In4Ga2PAs5 (space group Cm) was studied in SevenNet-l3i5 (machine-learned potential), where its polycrystalline shear modulus in the Voigt-Reuss-Hill approximation equals 26.03 GPa, its Young's modulus (Voigt–Reuss–Hill average) equals 67.09 GPa, its Hill-averaged Poisson ratio equals 0.289, its empirically predicted hardness HV equals 3.930 GPa, its longitudinal sound velocity vl (polycrystalline) equals 4.134 km s⁻¹ and its polycrystalline transverse sound velocity equals 2.252 km s⁻¹. Within PET-OMat-S (machine-learned potential), Si3Ge5 (space group P-43m) is found to have a polycrystalline shear modulus in the Voigt-Reuss-Hill approximation of 50.64 GPa, a Young's modulus (Voigt–Reuss–Hill average) of 122.0 GPa, a mixing enthalpy (reference states: Ge and Si, both in space group Fd-3m) of 22.01 meV/atom, a Hill-averaged Poisson ratio of 0.204, an empirically predicted hardness HV of 7.647 GPa and a longitudinal sound velocity vl (polycrystalline) of 5.732 km s⁻¹. Within MACE-MPA-0 (machine-learned potential), NaBiZr2O6 (space group C2/m) is found to have a polycrystalline shear modulus in the Voigt-Reuss-Hill approximation of 30.57 GPa, a Young's modulus (Voigt–Reuss–Hill average) of 77.30 GPa, a highest zone-center phonon frequency of the computed cell of 752.2 cm^-1, a Hill-averaged Poisson ratio of 0.264, a longitudinal sound velocity vl (polycrystalline) of 4.476 km s⁻¹ and a polycrystalline transverse sound velocity of 2.534 km s⁻¹. SnGe2STe2 (space group Cm) was studied in PET-MAD-S 1.6 (machine-learned potential), where its polycrystalline shear modulus in the Voigt-Reuss-Hill approximation equals 17.97 GPa and its Young's modulus (Voigt–Reuss–Hill average) equals 43.91 GPa. ZrRuV (space group P-62m) was studied in PET-MAD-S 1.6 (machine-learned potential), where its polycrystalline shear modulus in the Voigt-Reuss-Hill approximation equals 29.65 GPa, its Young's modulus (Voigt–Reuss–Hill average) equals 83.31 GPa, its elastic stiffness coefficient c11 equals 217.2 GPa, its elastic stiffness coefficient c12 equals 145.0 GPa, its elastic stiffness coefficient c13 equals 129.9 GPa and its elastic stiffness coefficient c33 equals 140.2 GPa. Sn2GeSeTe2 (space group P3m1) was studied in MACE-MPA-0 (machine-learned potential), where its polycrystalline shear modulus in the Voigt-Reuss-Hill approximation equals 12.25 GPa, its Young's modulus (Voigt–Reuss–Hill average) equals 31.62 GPa, its elastic stiffness coefficient c11 equals 59.28 GPa, its elastic stiffness coefficient c12 equals 19.23 GPa, its elastic stiffness coefficient c13 equals 19.13 GPa and its elastic stiffness coefficient c33 equals 22.49 GPa. Within PET-OMat-S (machine-learned potential), K2NiAs2 (space group Cmcm) is found to have a polycrystalline shear modulus in the Voigt-Reuss-Hill approximation of 12.09 GPa, a Young's modulus (Voigt–Reuss–Hill average) of 30.14 GPa, a Hill-averaged Poisson ratio of 0.246, a longitudinal sound velocity vl (polycrystalline) of 3.205 km s⁻¹, a polycrystalline transverse sound velocity of 1.860 km s⁻¹ and an elastic Debye temperature θD of 204.2 K. ordered Ta0.5Nb0.5W (space group P2/m) was studied in PET-MAD-S 1.6 (machine-learned potential), where its polycrystalline shear modulus in the Voigt-Reuss-Hill approximation equals 71.77 GPa and its Young's modulus (Voigt–Reuss–Hill average) equals 190.5 GPa.